DFT results

When cubic K<sub>2</sub>S (Fm-3m) is calculated with rev-vdW-DF2, the unit-cell edge length a is 7.370 Å. Experiment gives K2S (Fm-3m) a = 7.39 Å (fluorite, X-ray diffraction).